| formula | symmetry | system | functional | remark | result |
|---|---|---|---|---|---|
| TlAuLi2 | F-43m, cubic | electrons in the conduction band | HSE06 with spin–orbit coupling | - | thermoelectric power at 900 K and a carrier density of 1e+18 cm⁻³ -1 μV/K; thermoelectric power at 900 K and a carrier density of 1e+19 cm⁻³ -1 μV/K; thermoelectric power at 900 K and a carrier density of 1e+20 cm⁻³ -1 μV/K; thermoelectric power at 900 K and a carrier density of 1e+21 cm⁻³ 0 μV/K |
| Ge3Sb2O9 | P63/m, hexagonal | electrons in the conduction band | HSE06 with spin–orbit coupling | - | maximum PF/τ at 300 K 10 ×10¹⁰ W/(m K² s); maximum PF/τ at 600 K 21 ×10¹⁰ W/(m K² s); maximum PF/τ at 900 K 29 ×10¹⁰ W/(m K² s) |
| ordered AgTe0.5S1.5 | Cc, monoclinic | - | r²SCAN | signs depend on the cell's orientation | nonlinear optical coefficient d12 36.9 pm/V; nonlinear optical coefficient d13 33.8 pm/V; nonlinear optical coefficient d11 -24.2 pm/V; nonlinear optical coefficient d33 -21.0 pm/V; nonlinear optical coefficient d31 -12.1 pm/V; nonlinear optical coefficient d32 5.02 pm/V |
| double perovskite PtMgLa2O6 | - | at T = 600 K | r²SCAN | - | phonon frequency at which cumulative κ_lat reaches 50% of the total 53 cm^-1; phonon frequency at which cumulative κ_lat reaches 90% of the total 155 cm^-1 |
| HgCu2SiS4 | I-42m, tetragonal | - | r²SCAN | - | largest longitudinal piezoelectric stress constant 0.48 C m⁻²; piezoelectric coefficient d_33 maximized over crystal orientation 6.0 pC/N; highest piezoelectric d constant for shear deformation 15.0 pC/N; magnitude of the hydrostatic piezoelectric coefficient d_h 0.0 pC/N; effective g_33 along the optimum direction 49.9 mV m/N; maximum k_t² 1.4 % |
| AgBiS2O8 | R-3, rhombohedral | p-type conduction | r²SCAN with spin–orbit coupling | - | thermoelectric power at 600 K and a carrier density of 1e+18 cm⁻³ 796 μV/K; thermoelectric power at 600 K and a carrier density of 1e+19 cm⁻³ 597 μV/K; thermoelectric power at 600 K and a carrier density of 1e+20 cm⁻³ 399 μV/K; thermoelectric power at 600 K and a carrier density of 1e+21 cm⁻³ 200 μV/K |
| sylvanite (AuAgTe4) | - | electrons in the conduction band | HSE06 with spin–orbit coupling | - | thermoelectric power at 900 K and a carrier density of 1e+18 cm⁻³ -24 μV/K; thermoelectric power at 900 K and a carrier density of 1e+19 cm⁻³ -54 μV/K; thermoelectric power at 900 K and a carrier density of 1e+20 cm⁻³ -171 μV/K; thermoelectric power at 900 K and a carrier density of 1e+21 cm⁻³ -93 μV/K |
| BaAs2O6 | C2/c, monoclinic | p-type conduction | r²SCAN with spin–orbit coupling | - | maximum PF/τ at 300 K 9.8 ×10¹⁰ W/(m K² s); maximum PF/τ at 600 K 17 ×10¹⁰ W/(m K² s); maximum PF/τ at 900 K 20 ×10¹⁰ W/(m K² s) |